{"compound": "GaAlAs2 (P-4m2) with Zn on 6.25% of the Al sites (6.8×10²⁰ cm⁻³)", "system": "ordered alloy, periodic array of neutral dopants, at the undoped r2SCAN lattice, no spin-orbit coupling", "method": "HSE06 on r2SCAN geometries", "remark": "this method missed its lab check", "calculated change in the band gap (undoped host with as many holes in jellium) [eV]": -0.014, "rise of the absorption edge (undoped host with as many holes in jellium) [eV]": 0.247, "optical effective mass (undoped host with as many holes in jellium) [m_e]": 0.468, "unscreened plasma energy (undoped host with as many holes in jellium) [eV]": 1.42}